First-principles data

Formula	Space group	Theory	g(E_F) [per eV per atom]
Ca2Ni2Sn3	C2/m, #12	DFT-r2SCAN	0.46
HfZn22	Fd-3m, #227	DFT-r2SCAN	0.15
CrRh2Ir	P4/mmm, #123	DFT-r2SCAN	0.90
Y2Pd2Ag	P4/mbm, #127	DFT-r2SCAN	0.53
NiPd3Te2	Ibam, #72	DFT-r2SCAN	0.67
Ag2NiF6	P42/mnm, #136	r²SCAN+U	0.052
ZrPd9In2	P4/mmm, #123	DFT-r2SCAN	0.45
ordered SnAs0.5P0.5	R-3m, #166	DFT-r2SCAN	0.31
Ti3RhC2	P63/mmc, #194	DFT-r2SCAN	0.31
Hf2ZrNi4P4	Pm, #6	DFT-r2SCAN	0.18
half-Heusler VCoSb	-	DFT-r2SCAN	0.96
AgInGaSn	Pmm2, #25	DFT-r2SCAN	0.34
La2Pt4AgSi3	P-4m2, #115	DFT-r2SCAN	0.39
Ca2La3Pd4	P21/c, #14	DFT-r2SCAN	0.64
Mn2CrAl	P4/mmm, #123	DFT-r2SCAN	0.72
Sc6InGa5	Immm, #71	DFT-r2SCAN	0.44
Sr2AgZn4Al3	P-4m2, #115	DFT-r2SCAN	0.44
Ti2SbSe6	C2/m	r²SCAN+rVV10	0.24
HfTiNiRh	F-43m, #216	DFT-r2SCAN	0.99
Nb4SbS8	P63/mmc, #194	DFT-r2SCAN	0.30
La2Pd2Cu	Immm, #71	DFT-r2SCAN	0.75
W2MnB2	P4/mbm	DFT-r2SCAN	0.33
V2AuGa	P4/nmm	DFT-r2SCAN	0.76
Mg6Zn5Sn	Immm, #71	DFT-r2SCAN	0.32
Hf2Rh2Al	Immm	DFT-r2SCAN	0.69
PtAg3Au4	Immm, #71	DFT-r2SCAN	0.26
Rh2FeSn	Fm-3m	DFT-r2SCAN	0.52
Ti6MnAl2	P-62m, #189	DFT-r2SCAN	0.84
Ti12In3Bi	Pmmm	DFT-r2SCAN	0.79
YSc2P3	Immm, #71	DFT-r2SCAN	0.095
FeNiGaAl	F-43m, #216	DFT-r2SCAN	0.44
TiPd2Al3	P4/mmm	DFT-r2SCAN	0.38